Calculated properties

compound, symmetry, case, theory, remark, result
hydroxylated h-La2O3(0001) with 10.0 OH nm⁻², -, "N atom (in C6H17N2OZr; bonded to 2 C and Zr; one of 2 alike) of the adsorbed product of the step O-Zr(NEtMe)3* + H2O → O-Zr(NEtMe)2(OH)* + HNEtMe (earlier: Zr(NEtMe)4 binds at O-H and loses NEtMe as HNEtMe), surface coverage 0.83 nm⁻²", HSE06 ΔSCF on r²SCAN+rVV10 geometries, "not checked against measurements; one of several forms of this termination; the surface is metastable, as it has a lower form; the product may have lower forms; a little less sure, as it converged slowly", core-level N 1s binding-energy shift (relative to N bonded to 2 C and Zr in gaseous Zr(NEtMe)4) -1.54 eV
AlN(0001) with OH (θ = 3/4) and H2O (θ = 1/4) coadsorbed on separate top-layer Al atoms, -, "N atom (bonded to 2 C and Hf) of intact adsorbed Hf(NMe2)4, surface coverage 1.00 nm⁻²", HSE06 ΔSCF on r²SCAN+rVV10 geometries, "not checked against measurements; the slab has an unscreened polarization field; the surface is metastable, as it has a lower form; at best metastable, as a reacted form is lower", core-level N 1s binding-energy shift (relative to N bonded to 2 C and Hf in gaseous Hf(NMe2)4) -0.91 eV
pseudomorphic Al0.25Ga0.75N/GaN(0001), -, N atom (bonded to 4 Ga at 1.93 to 1.97 Å; 3.2 Å from the defect's centre; 3.6 Å into the GaN from the interface at the N face (000-1) of GaN) at an N vacancy (charge +1; 3.6 Å into the GaN from the interface at the N face (000-1) of GaN) in a stack, PBEsol ΔSCF on HSE06 geometries, atoms' shifts narrowly missed their lab check; one small model of the interface; the alloy is an ordered stand-in, core-level N 1s binding-energy shift (relative to the mean line inside the GaN without the defect) 0.34 eV; initial-state part of the N 1s shift (relative to the mean line inside the GaN without the defect) 0.43 eV; final-state (screening) part of the N 1s shift (relative to the mean line inside the GaN without the defect) -0.09 eV
wurtzite GaN, P63mc, "substitutional copper impurity at the gallium site, charge -2, atom: N with 3 Ga at 1.88 Å and 1 Cu at 2.08 Å, 2.1 Å from the defect", r²SCAN ΔSCF, such values missed their lab check, core-level N 1s binding-energy shift (relative to the perfect crystal) -1.59 eV; initial-state part of the N 1s shift (relative to the perfect crystal) -1.56 eV; final-state (screening) part of the N 1s shift (relative to the perfect crystal) -0.03 eV
"Ru(0001), with a full layer of H in fcc hollows", -, "N atom (in C16H41HfN4, which has no bond to the surface; bonded to 2 C and Hf; one of 3 alike) of reacted Hf(NEt2)4 (turned into C16H41HfN4 (with H from the slab, with no bond to the surface)), coverage 0.63 per nm²", RPBE ΔSCF on r²SCAN+rVV10 geometries, not checked against measurements; other products may be lower; the hole is probably overscreened in this small cell, "core-level N 1s binding-energy shift (relative to N bonded to 2 C and Hf in gaseous Hf(NEt2)4, after adding the adsorbate-free surface's work function) 0.99 eV"
BN, F-43m, "Be on B's site, charge -1, atom: N with 3 B at 1.52 Å and 1 Be at 1.65 Å, 1.6 Å from the defect", r²SCAN ΔSCF, such values missed their lab check, core-level N 1s binding-energy shift (relative to the perfect crystal) -1.64 eV; initial-state part of the N 1s shift (relative to the perfect crystal) -1.80 eV; final-state (screening) part of the N 1s shift (relative to the perfect crystal) 0.16 eV
"(2×1)-reconstructed Si(100) surface with one Si–OH and one Si–H per dimer, all Si–OH on the same side of the row", -, "N atom (in C6H19AlN3; bonded to H, 2 C and Al) of reacted Al(NMe2)3 (turned into C6H19AlN3 (with H from the slab, on O)), surface coverage 0.85 nm⁻²", PBEsol ΔSCF on r²SCAN+rVV10 geometries, "not checked against measurements; the surface is metastable, as it has a lower form; other products may be lower", core-level N 1s binding-energy shift (relative to N bonded to 2 C and Al in gaseous Al(NMe2)3) 2.24 eV
nitrided SiO2 on Si(001), -, N atom (bonded to 3 Si at 1.73 to 1.77 Å; 2.8 Å from the defect's centre; 0.3 Å into the amorphous SiO2 from the interface) at a regular Si-Si bond with added S (charge 0; 0.9 Å into the Si from the interface) in a stack, PBEsol ΔSCF on HSE06 geometries, atoms' shifts narrowly missed their lab check; one small model of the interface, core-level N 1s binding-energy shift (relative to the same atom without the defect) -0.11 eV; initial-state part of the N 1s shift (relative to the same atom without the defect) -0.11 eV; final-state (screening) part of the N 1s shift (relative to the same atom without the defect) 0.00 eV